Calculated properties

the step in which adsorbed CH$_{3}$OH and adsorbed O react to give adsorbed CH$_{3}$O and adsorbed OH on Mo(110) was studied in r²SCAN+rVV10//rev-vdW-DF2 (remark: not checked against measurements), where its energy of reaction with all species adsorbed separately equals -0.53 eV.

The reaction Si-C + HF → Si-F + H-C of one molecule with one Si-C bond in hydrogenated amorphous silicon carbonitride (SiCN:H) with 39% H (modelled as Si36N22C28H54) (at one 1.89 Å bond picked as typical, with the attacked Si bonded to 3 N and 1 C, and the leaving C to 2 H and 2 Si at angles of 107°, 110° and 115° to the bond) was studied in rev-vdW-DF2 on r²SCAN+rVV10 geometries (remark: the same calculation in r2SCAN+rVV10 missed its lab check on reaction energies; the glass is a bond-switching model), where its overall reaction energy from the free gas molecule and guest-free glass to the product (negative if downhill) equals -0.35 eV.

the N-transfer step from adsorbed NCCN to the Ru(10$\bar{1}$5) surface, NCCN* → CCN* + N* was studied in rev-vdW-DF2 (remark: not checked against measurements), where its energy of reaction with all species adsorbed separately equals -1.14 eV.

Within rev-vdW-DF2//r²SCAN+rVV10, the reaction RuCp2 → C10H9Ru* + H* (by C-H scission, on the surface's metal atoms; RuCp2 = bis(cyclopentadienyl)ruthenium) at a full inhibitor layer of trimethoxy(propyl)silane (bound by Si(nPr)(OMe)3 → SiC5H13O2* + CH3O*; 1.7 per nm²), less one molecule per cell, on bare TiN(100) surface (slab cell with a surface area of 1.78 nm²) (remark: not checked against measurements; other bonds change too) is found to have a ΔE, separated reactants → adsorbed products of 0.11 eV.

the reaction AlCpI* → Al(Cp)* + I* on Al/Rh-terminated RhAl(110) was studied in r²SCAN+rVV10//rev-vdW-DF2 (remark: this method puts whole depositions too far uphill), where its energy of reaction with all species adsorbed separately equals -0.61 eV.

the elementary step *EtCp + *O → *cyclo[C(CHCH$_{3}$)CHCHCHCH] + *OH over Ir(111) was studied in rev-vdW-DF2 (remark: not checked against measurements), where its energy of reaction with all species adsorbed separately equals -0.30 eV.

Within r²SCAN+rVV10//rev-vdW-DF2, *W(CH$_{3}$) → *W(CH$_{2}$) + *H on t-WSi$_{2}$(112) (tetragonal phase, Si-terminated) (remark: this method puts whole depositions too far uphill) is found to have an energy of reaction with all species adsorbed separately of -0.09 eV.

the reaction iPr-amd* + NH3* → HiPr-amd* + NH2* on Cu(111) (HiPr-amd: N,N'-diisopropylacetamidine, iPr-amd: N,N'-diisopropylacetamidinate) was studied in optB88-vdW//rev-vdW-DF2 (remark: not checked against measurements), where its energy of reaction with all species adsorbed separately equals 0.34 eV.

Within ωB97M-V//r²SCAN+rVV10 with a CCSD(T) cluster correction, the reaction N-H* + Si(nPr)Cl3 → N-Si(nPr)Cl2* + HCl (first ligand exchange) on β-Si3N4(0001) with 6.0 NH2 and 6.0 NH per nm² (1.50 nm² cell) (remark: not checked against measurements; other bonds change too) is found to have a reaction energy ΔE, separated reactants → separated products of -0.29 eV, a reaction energy ΔE, separated reactants → adsorbed products (before desorption) of -1.15 eV and an E$_{des}$ (product) of 0.86 eV.

Within r²SCAN on r²SCAN+rVV10 geometries, the reaction Si-O + HF → Si-F + H-O of one molecule with one Si-O bond in Si$_{4}$O$_{5}$N$_{2}$ in non-crystalline form (lowest among the bonds of this kind examined) (remark: the same calculation in r2SCAN+rVV10 missed its lab check on reaction energies; a learned potential made the glass; the attacked bond doesn't fully break) is found to have an overall reaction energy from the free gas molecule and guest-free glass to the product (negative if downhill) of -1.43 eV.

Within HSE06-D3(BJ)//r²SCAN+rVV10 with a ωB97M-V cluster correction, the etch step (*Si)(*SiH)SiF2 → the surface without it + SiF2(g) (SiF2 leaving; once the site has reacted with 1 HF) on (110) surface of silicon with every outermost atom terminated by a single hydrogen atom (1.25 nm² slab model) (remark: not checked against measurements) is found to have a reaction energy (to the adsorbed products, before desorption) of 1.39 eV.

Within HSE06-D3(BJ)//r²SCAN+rVV10, the reaction SiH2* → Si* + H2(g) (elimination from an adsorbed fragment; the group's H leaves with one of its own H atoms) bridging the two atoms of one dimer (Ge and Ge) on otherwise H-covered Ge(001)-2×1 (2.56 nm² cell) (remark: not checked against measurements) is found to have a reaction energy with products at infinite separation of 1.46 eV, a reaction energy to the adsorbed products, before desorption of 1.40 eV and an E$_{des}$ (product) of 0.06 eV.

Within rev-vdW-DF2, the reaction Si$_{2}$H$_{6}$* + Br* → SiH$_{3}$SiH$_{2}$* + HBr* on Si-terminated TaSi$_{2}$(10$\bar{1}$2) (remark: not checked against measurements; an adsorbate has partly split) is found to have an energy of reaction with all species adsorbed separately of 1.09 eV.

the reaction Al(CH3CH(CH3)O)(C2H5)* → Al(C2H5)* + CH3CH(CH3)O* on Al-terminated Al3Ti(110) was studied in RPBE//rev-vdW-DF2 (remark: this method puts whole depositions too far uphill), where its energy of reaction with all species adsorbed separately equals 0.27 eV.

Within rev-vdW-DF2, the H-transfer step from adsorbed CH$_{2}$CHCO to the Co(0001) surface, CH$_{2}$CHCO* → CHCHCO* + H* (remark: not checked against measurements) is found to have an energy of reaction with all species adsorbed separately of -0.12 eV.

Within r²SCAN+rVV10//rev-vdW-DF2, the elementary step AlCl3* → AlCl2* + Cl* at the Al/Ir-terminated (110) surface of IrAl (remark: this method puts whole depositions too far uphill) is found to have an energy of reaction with all species adsorbed separately of -0.01 eV.